DFT results

Calculations on C on O's site next to N on O's site in monoclinic HfO2 in P21/c (charge +2, spin 1/2, on the O site with 3 Hf at a mean 2.08 Å and the O site with 3 Hf at a mean 2.08 Å, about C1 symmetry, nucleus: N with 1 C at 1.24 Å and 3 Hf at 2.25 to 2.63 Å, part of the defect, 1.24 Å from the atom with the most spin) with r²SCAN on HSE06 geometries yield a CQ(¹⁴N) of 2.11 MHz and a spin density integrated over the atom's Voronoi cell of 0.212 electrons.
With HSE06, we obtain for an oxygen–silicon divacancy (v_O–v_Si) in disilicon dinitride oxide in Cmc21 (charge -1, spin 1/2, about C1 symmetry, nucleus: N with 2 Si at 1.63 Å, 3.05 Å from the atom with the most spin) (remark: the sign means little, as η is near 1) a CQ(¹⁴N) of 0.89 MHz and a ηQ of 0.93.
Calculations on a vacancy of B next to a vacancy of N in h-BN in P63/mmc (at the measured lattice, charge -1, spin 1/2, about C2v symmetry, nucleus: N with 3 B at 1.44 to 1.50 Å, 2.48 Å from the atom with the most spin, mean of 2 alike) with r²SCAN on HSE06 geometries yield a CQ(¹⁴N) of 0.30 MHz and a spin density integrated over the atom's Voronoi cell of 0.023 electrons.
With r²SCAN on HSE06 geometries, we obtain for the O-vacancy pair (O_N–v_N) in aluminum nitride (charge +1, spin 1/2, about Cs symmetry, nucleus: N with 4 Al at 1.88 to 1.89 Å, 4.75 Å from the atom with the most spin, mean of 2 alike) a CQ(¹⁴N) of 0.21 MHz and a spin density integrated over the atom's Voronoi cell of 0.034 electrons.
With DD-PBE0 on HSE06 geometries, we obtain for the C-C pair (C_Si–C_Si) in β-silicon nitride (charge +1, spin 1/2, about Cs symmetry, nucleus: N with 1 C at 1.53 Å and 2 Si at 1.76 to 1.77 Å, 2.41 Å from the atom with the most spin, mean of 2 alike) (remark: the sign means little, as η is near 1) a CQ(¹⁴N) of -4.06 MHz.
Calculations on interstitial N in alpha-quartz SiO2 in P3221 (charge 0, spin 1/2, about C1 symmetry, nucleus: N with 1 O at 1.31 Å and 2 Si at 1.74 Å, part of the defect, 1.31 Å from the atom with the most spin) with r²SCAN on HSE06 geometries yield a CQ(¹⁴N) of 3.92 MHz and a spin density integrated over the atom's Voronoi cell of 0.368 electrons.
With r²SCAN on HSE06 geometries, we obtain for the N-H pair (N_O–H_i) in anatase titanium dioxide in I41/amd (charge +1, spin 1/2, about Cs symmetry, nucleus: N with 1 H at 1.03 Å and 3 Ti at 2.07 to 2.47 Å, part of the defect and with the most spin) (remark: this charge is never the stable one) a CQ(¹⁴N) of 4.86 MHz and a spin density integrated over the atom's Voronoi cell of 0.753 electrons.
With r²SCAN on HSE06 geometries, we obtain for the vacancy-H pair (v_Ga–H_i) in gallium nitride (charge -1, spin 1/2, about C1 symmetry, nucleus: N with 4 Ga at 1.95 to 1.96 Å, 2.98 Å from the atom with the most spin, the higher in isotropic coupling's size of 2 such) a CQ(¹⁴N) of 0.09 MHz and a spin density integrated over the atom's Voronoi cell of 0.043 electrons.
Calculations on N replacing O (N_O) in α-alumina in R-3c (charge +2, spin 1/2, about C1 symmetry, nucleus: N with 1 O at 1.44 Å and 3 Al at 1.96 to 2.11 Å, part of the defect and with the most spin) with r²SCAN on HSE06 geometries yield a CQ(¹⁴N) of -7.63 MHz and a spin density integrated over the atom's Voronoi cell of 0.702 electrons.
Calculations on the NV center (N_C–v_C) in cubic diamond (carbon) (charge -1, spin 1, about C3v symmetry, nucleus: N with 3 C at 1.47 Å, part of the defect, 2.74 Å from the atom with the most spin) with r²SCAN on HSE06 geometries yield a CQ(¹⁴N) of -7.33 MHz and a spin density integrated over the atom's Voronoi cell of 0.009 electrons.
With r²SCAN on HSE06 geometries, we obtain for the N-vacancy pair (N_O–v_Ga) in β-gallium oxide in C2/m (charge -1, spin 1/2, on the Ga site with 4 O at a mean 1.84 Å and the O site with 3 Ga at a mean 1.87 Å, about C1 symmetry, nucleus: N with 1 O at 1.34 Å and 2 Ga at 1.93 to 2.12 Å, part of the defect and with the most spin) (remark: this charge is never the stable one) a CQ(¹⁴N) of -4.58 MHz and a spin density integrated over the atom's Voronoi cell of 0.660 electrons.
With r²SCAN on HSE06 geometries, we obtain for C on Si's site next to interstitial N in diamond cubic Si in Fd-3m (charge 0, spin 1/2, about C1 symmetry, nucleus: N with 3 Si at 1.73 to 1.79 Å, part of the defect, 1.73 Å from the atom with the most spin) a CQ(¹⁴N) of -2.42 MHz and a spin density integrated over the atom's Voronoi cell of 0.022 electrons.